Calculated properties

formula  system  method  remark  r(Cl-Ti) [angstrom]  perpendicular height above the outermost heavy atom of the adsorbate-free substrate [angstrom]
hydroxylated wurtzite ZnO(10-10) (OH_t 3.0 nm⁻², OH_br 3.0 nm⁻², H2O 3.0 nm⁻²)  Cl atom (in Cl3Ti; bonded to Ti; one of 3 alike) of the adsorbed product of the step O-H* + TiCl4 → O-TiCl3* + HCl, coverage 0.75 × 10¹⁴ cm⁻²  r2SCAN+rVV10  the product may have lower forms  2.32  1.4